Crystal, Symmetry, System, Functional, Remark, Result
monoclinic HfO₂, -, "carbon-lanthanum pair (C(O)–La(Hf)), charge -2, spin 1/2, on the O site with 4 Hf at a mean 2.20 Å, about C1 symmetry, nucleus: O with 3 Hf at 2.03 to 2.10 Å, 2.84 Å from the atom with the most spin", r²SCAN on HSE06 geometries, in a test radical the isotropic part was over 25% off the all-electron value, isotropic ¹⁷O hyperfine coupling a -6.84 MHz; axial ¹⁷O hyperfine coupling b (A∥ = a + 2b) -2.25 MHz
the reaction HCHO* → HCO* + H* on Rh(100), -, -, harmonic transition-state theory on optB88-vdW//rev-vdW-DF2, the same calculation in rev-vdW-DF2 missed its lab check on barriers, "log10 of the forward rate constant in s⁻¹ (200 °C) 12.4; log10 of the forward rate constant in s⁻¹ (300 °C) 12.5; log10 of the forward rate constant in s⁻¹ (400 °C) 12.6; log10 of the backward rate constant in s⁻¹ (300 °C, per site at unit coverages) 6.6; log10 of the reaction probability per collision from the gas (300 °C) 0.0"
orthorhombic Si₂CN₄, Aea2, hafnium incorporated on the silicon sublattice, DD-RSH-CAM, "spin-orbit coupling matters here, and is left out; less sure for a partly filled d or f shell; the carriers may be the host's own; a charge may not be stable", transition level above valence band (0/-2) 5.86 eV; transition level below conduction band (0/-2) 1.60 eV
amorphous SiO₂ with one OH group per six Si atoms (Si₃₆O₇₅H₆ model), -, "reaction Si-O + H2S → Si-SH + H-O of one molecule with one Si-O bond, mean over 3 typical bonds", PBE0-D3(BJ) on r²SCAN+rVV10 geometries, "barely checked against measurements; the glass is a bond-switching model; probably about 0.2 eV too low, to judge by coupled cluster on molecules; at some sites the attacked bond doesn't fully break", transition-state energy (relative to the free gas and the empty glass) 2.21 eV; activation barrier (from the molecule's lowest state beside the bond) 2.35 eV
Ta(CH₃)₃(NH)Cl₂_ad on N-term. ε-TaN(101̄1), -, -, rev-vdW-DF2, "some starts fell apart, so it may be short-lived", shortest bond from adsorbate Ta to surface Ta 3.23 Å; shortest bond from adsorbate C to surface Ta 2.28 Å; shortest bond from adsorbate H to surface Ta 2.25 Å; shortest bond from adsorbate Cl to surface Ta 2.47 Å; shortest bond from adsorbate N to surface Ta 2.11 Å; longest Ta-C bond length within the adsorbate 2.37 Å
zinc-blende GaAs, F4̄3m, "silicon-vacancy pair (Si(As)–V(As)), in its lowest form at each charge", r2SCAN meta-GGA, the pair may not be bound, "relaxation volume (charge -2, Fermi level at the valence band top) -26.3 Å³; relaxation volume (charge -2, Fermi level at the conduction band bottom) -61.8 Å³; slope of the formation energy with tensile biaxial strain in the (001) plane (charge -2, Fermi level at the valence band top, minimum over orientations) 44 meV/%; slope of the formation energy with tensile biaxial strain in the (001) plane (charge -2, Fermi level at the valence band top, maximum over orientations) 322 meV/%; slope of the formation energy with tensile strain under uniaxial stress along [110] (charge -2, Fermi level at the valence band top, minimum over orientations) 14 meV/%; slope of the formation energy with tensile strain under uniaxial stress along [110] (charge -2, Fermi level at the valence band top, maximum over orientations) 165 meV/%"
amorphous In-Ga oxide (In:Ga = 2:1), -, "O atom (bonded to 3 In and 1 Ga; 2.98 Å from the defect) at an O vacancy (charge 0; the missing O was bonded to 1 In and 2 Ga; nearest metals In at 1.8 Å, Ga at 1.8 Å, Ga at 2.7 Å, Ga at 3.0 Å and In at 3.6 Å)", HSE06 on r²SCAN geometries, "such values missed their lab check; a learned potential made the glass; the structure isn't a minimum in HSE06; it may ionize in a larger cell; the sign means little, as η is near 1", quadrupole coupling C_Q of ¹⁷O 2.39 MHz
α-quartz SiO₂(0001) with 9.7 geminal silanols per nm², -, "reaction O-H* + AlMe3 → O-AlMe2* + CH4 (first ligand exchange), 1.44 nm² cell", r²SCAN+rVV10, not checked against measurements, "adsorption energy before reaction (negative if bound) -1.05 eV; reaction energy (from the separated reactants to the separated products) -2.02 eV; reaction energy (from the separated reactants to the separated products, at the best site found) -2.87 eV; reaction energy (from the separated reactants to the adsorbed products, before desorption) -2.21 eV; desorption energy of the gaseous product 0.19 eV"
beta-Si₃N₄, -, rhenium incorporated on the silicon sublattice, r2SCAN meta-GGA, -, Bader charge of the Re atom (defect charge -3) 1.02 e
the transition state of the gas-phase ligand exchange TaHI4 + AlH3 → TaH2I3 + AlH2I, -, "singlet path, step 2 of 2", ωB97X-D3(BJ), -, magnitude of the imaginary frequency 44 cm-1; Ta-Al distance (additional bond between the two reactants) 3.22 Å; Ta-Al Mayer bond order (additional bond between the two reactants) 0.18; I-Al distance (additional bond between the two reactants) 2.71 Å; I-Al Mayer bond order (additional bond between the two reactants) 0.53; total Hirshfeld charge on the first reactant's atoms 0.14 e
bare bixbyite Y₂O₃(111) surface, -, "ligand transfer O* + COF2 → O-COF* + F*, which hands F to a top Y atom (originally bonded to 5 O), 1.94 nm² cell", transition-state theory on RPBE//r²SCAN+rVV10, not checked against measurements; a higher saddle may lie on the way; the saddle covers only a later part of the step, "log10 of the rate constant of crossing the barrier in s⁻¹ (from the adsorbed state, 150 °C) 6.9; log10 of the rate constant of crossing the barrier in s⁻¹ (from the adsorbed state, 250 °C) 8.2; log10 of the rate constant of crossing the barrier in s⁻¹ (from the adsorbed state, 350 °C) 9.1"
"isolated Ir(ads) on biaxially strained Ag(111) (ε = −3%, compressive)", -, -, transition-state theory on r²SCAN+rVV10, "not checked against measurements; functionals disagree on its spin; only a scale, as the barrier is under 3 kT", rate per path of hopping in the easiest direction (25 °C) 2.5e+11 s⁻¹; rate per path of hopping in the easiest direction (100 °C) 3.6e+11 s⁻¹; rate per path of hopping in the easiest direction (250 °C) 5.5e+11 s⁻¹; rate per path of hopping in the easiest direction (400 °C) 6.8e+11 s⁻¹
wurtzite AlN, P6₃mc, "hafnium-magnesium pair (Hf(Al)–Mg(Al)), charge -1, spin 1/2, about Cs symmetry, nucleus: Mg with 4 N at 2.01 to 2.07 Å, part of the defect, 3.11 Å from the atom with the most spin", PBEsol on HSE06 geometries, the isotropic part lacks core polarization, isotropic ²⁵Mg hyperfine coupling a 0.24 MHz; axial ²⁵Mg hyperfine coupling b (A∥ = a + 2b) -0.04 MHz
the reactant complex of the gas-phase protolysis Ta(OH)I4 + H2O → Ta(OH)2I3 + HI, -, singlet, PBE0-D3(BJ)//ωB97X-D3(BJ), not checked against measurements, enthalpy at 298 K relative to the separated reactants -68.6 kJ/mol
clean (110) surface of molybdenum, -, "band of the antisymmetric stretch of H bonded to B and Mo (mixed with the symmetric stretch of H bonded to B and Mo; one mode per cell) at the reacting site after the step BH3 → BH2* + H*, 1.1 nm² cell", DFT (PBEsol), such values missed their lab check in r2SCAN+rVV10; the product may have lower forms, harmonic wavenumber 1048 cm-1
Si–N bond cleavage by HF together with H₃O⁺ in the silicon nitride cluster model Si(NH₂)(OH)₂-NHSiH₃ in aqueous solution, -, "3 further explicit waters, etchant at 1 mol/L, its parts already together, associative path", PBE0-D3(BJ)/SMD//B3LYP-D4, "this method missed its lab check; the change with temperature is unreliable; probably overstates the barrier, as another protonated group would leave first; rough, as its top isn't a saddle; ωB97M-V's Si-N barriers are far below those from measured etch rates", "log10 of the Eyring rate per bond in s⁻¹ (80 °C, 1 mol/L of preassociated etchant) 9.5"
HF* → F* + H* bond scission on Si-terminated TaSi₂ (101̄2) pre-covered with 19.6 F nm⁻², -, 1.53 nm² cell, harmonic transition-state theory on optB88-vdW//rev-vdW-DF2, "the same calculation in rev-vdW-DF2 missed its lab check on clean surfaces' barriers; the surface itself rearranges; the layer rearranges into a lower form than its reference; the layer has a lower arrangement that the search missed; counts from the reactant's rearranged layer; the top may be too high, as its layer is in a higher form than the reactant's; may include a further rebuilding of the surface; a lower path, on which other bonds change too, may exist", log10 of the forward rate constant in s⁻¹ (200 °C) -8.3; log10 of the forward rate constant in s⁻¹ (300 °C) -4.6; log10 of the forward rate constant in s⁻¹ (400 °C) -2.0
zincite (ZnO), -, "silver-magnesium pair (Ag(Zn)–Mg(Zn)), charge 0, spin 1/2, about C1 symmetry, nucleus: Zn with 4 O at 1.96 to 1.99 Å, 3.06 Å from the atom with the most spin", r²SCAN on HSE06 geometries, -, quadrupole coupling eQVzz/h of ⁶⁷Zn 6.43 MHz; net spin on the atom (in its Voronoi cell) 0.006 electrons
"N,H-codoped monoclinic ZrO₂ (P21/c) with N on 1.56% and H on 1.56% of anion sites", -, "stress-free, Zr32O62NH cell", HSE06 hybrid DFT, not checked against measurements, mean optical permittivity 4.57
GaN (0001) bearing three Cl atoms for each four Ga atoms of the top layer, -, "one impact of a neutral 5 eV H atom, incident along the normal, aimed at a point 0.1 Å from the highest Ga atom, on a line that passes 1.78 Å from Cl 1.8 Å above the top and 1.85 Å from Cl 1.8 Å above the top, slab at 0 K", r²SCAN molecular dynamics, "one trajectory, not a mean", greatest recoil energy of any of the slab's Cl atoms 0.04 eV
Na₂Si₂O₅ (amorphous), -, "one H2 molecule, at one cell's bottleneck, in a ring of 2 Na, 3 Si and 5 O atoms, centred 2 Å from the nearest atom of the undisturbed glass, closest contact H to O 2.15 Å, at the transition state", r²SCAN+rVV10, a learned potential made the glass; a lower path may be missing, Bader charge of the molecule -0.03 e; bond length in the molecule 0.740 Å; largest displacement of an atom of the glass 0.39 Å; strain energy of the glass 0.21 eV
HfO2/SiO2 on Si(001), -, Hf atom (bonded to 7 O at 1.95 to 2.48 Å; 2.5 Å from the defect's centre; 4.7 Å into the amorphous HfO2 from the SiO2/HfO2 interface nearest the channel's upper face) at an O vacancy (charge +2; 4.5 Å into the amorphous HfO2 from the SiO2/HfO2 interface nearest the channel's upper face) in a stack, PBEsol ΔSCF on HSE06 geometries, atoms' shifts narrowly missed their lab check; one small model of the interface; includes a wider rearrangement of the stack; a final state kept from drawing electrons into an empty level; the frozen core made Hf's shifts 21% too large in test molecules, core-level Hf 4f binding-energy shift (relative to the mean line inside the amorphous HfO2 without the defect) -0.12 eV; initial-state part of the Hf 4f shift (relative to the mean line inside the amorphous HfO2 without the defect) -0.07 eV; final-state (screening) part of the Hf 4f shift (relative to the mean line inside the amorphous HfO2 without the defect) -0.05 eV
a single Mn adatom at an A step (with a square microfacet) of Ir(111), -, -, r²SCAN+rVV10, -, energy at the step's foot relative to the terrace -1.155 eV
SiH₂I₂* → SiH₂I* + I* on Si-terminated C54-TiSi₂(111) with 10.3 Cl/nm² preadsorbed, -, 1.36 nm² cell, harmonic transition-state theory on optB88-vdW//rev-vdW-DF2, "the same calculation in rev-vdW-DF2 missed its lab check on clean surfaces' barriers; the layer has a lower arrangement that the search missed; the barrier may be too high, as the path starts above the reactants' lowest state; the surface itself rearranges; counts from the reactant's rearranged layer; the top may be too high, as its layer is in a higher form than the reactant's; may include a further rebuilding of the surface; no saddle was found on the path", "log10 of the reaction probability per collision from the gas (300 °C, if the layer doesn't block it) -18.3"
LiTaO3, R3c, "cleavage on the (11-20) plane, LiNbO3-type structure, a corrugated cut whose sides interlock by 0.72 Å, with O outermost on both sides", r2SCAN meta-GGA, -, traction (at a rigid opening of 0.15 Å) 17.1 GPa; traction (at a rigid opening of 0.3 Å) 27.1 GPa; traction (at a rigid opening of 0.45 Å) 32.9 GPa; traction (at a rigid opening of 0.6 Å) 34.2 GPa; traction (at a rigid opening of 0.8 Å) 32.7 GPa; traction (at a rigid opening of 1.05 Å) 27.4 GPa
O_i point defect near the interface of a-Al₂O₃ on a-InGaZnO₄, -, "4.1 Å into the amorphous InGaZnO4 from interface 2, bonded to 1 Ga + 1 O + 1 Zn at charge 0, bonded to 1 Al + 2 In + 1 Zn at charge -2", HSE06 hybrid DFT, one site in one model; a metastable level; not converged with the cell's size; its depth differs with its charge; this method missed its lab check; includes rebonding, mass-weighted displacement ΔQ between the charge states (0/-1) 22.3 amu^½ Å
As₂Se₃ (amorphous), -, "reaction Se-Se + H2O → Se-OH + H-Se of one molecule with one Se-Se bond, at one 2.36 Å bond picked for a low product, with the attacked Se bonded to 1 Se and 1 As, and the leaving Se to 1 Se and 1 As at an angle of 108° to the bond", r²SCAN+rVV10, a learned potential made the glass, zero-point correction to the energy of the molecule beside the bond before it reacts (relative to the free gas and the empty glass) 0.05 eV; zero-point correction to the reaction energy (from the free gas and the empty glass) -0.02 eV
CH₃OH* dissociation into CH₃* and OH* on Ru(0001) with 5.9 preadsorbed CO per nm², -, 1.02 nm² cell, optB88-vdW//rev-vdW-DF2, the same calculation in rev-vdW-DF2 missed its lab check on clean surfaces' barriers, "activation barrier from the adsorbed reactant 1.81 eV; reverse activation barrier from the separately adsorbed products 2.42 eV; energy of the transition state relative to the gas-phase reactant 0.74 eV; energy of the transition state less that on the clean surface, both relative to the gas -0.14 eV"
amorphous indium gallium oxide with an atomic In:Ga ratio of 1:2, -, "In atom (neighbours O at 2.04, 2.07, 2.14, 2.18 and 2.38 Å; nearest metal Ga at 2.91 Å; 3.25 Å from the defect) at an O vacancy (charge +2; the missing O was bonded to 1 In and 2 Ga; nearest metals Ga at 2.1 Å, Ga at 2.4 Å, Ga at 2.8 Å, In at 3.2 Å and Ga at 3.4 Å)", LAK on r²SCAN geometries, "such values missed their lab check, which had only other elements; a learned potential made the glass; includes a lasting rearrangement of the glass", quadrupole coupling C_Q of ¹¹⁵In 420 MHz; field-gradient asymmetry η 0.63
"fluorinated α-Al2O3(0001), with 15.3 F per nm²", -, "ligand transfer F* + SiCl4 → Cl* + SiFCl3, which hands Cl to a top Al atom (originally bonded to 3 O and 3 F; already with 2 Cl in place of as many F), 1.37 nm² cell", r²SCAN+rVV10, this method missed its lab check on barriers; a higher saddle may lie on the way; a lower path may exist; a surface atom is also pulled from its site, "activation barrier (from the adsorbed state) 2.76 eV; transition-state energy (relative to the separated reactants) 2.41 eV; reverse barrier (from the adsorbed products) 1.11 eV; overall barrier (largest rise from any state to a later one, desorption included) 2.76 eV"
a free-standing (100) film of 6 cation layers cut from polar orthorhombic (Pca21) HfO2, -, "polar axis c, 1×2 cell, bare, doped with 1 Ba for Hf and 1 O vacancy per 51 Å² cell, dopants in the middle layers", LDA on r²SCAN+rVV10 geometries, not checked against measurements, solution energy (taking up rock-salt BaO and giving off monoclinic HfO2) 1.408 eV per Ba; magnitude of the change on doping in the vacuum-level step 0.85 eV
amorphous oxide with a metal composition of In:Ga:Zn = 2:1:3, -, "O atom (bonded to 1 In and 2 Zn at 1.94 to 2.07 Å), defect-free, quenched sample 3", r²SCAN with semicore states, such values missed their lab check; a learned potential made the glass, quadrupole coupling C_Q of ¹⁷O 3.53 MHz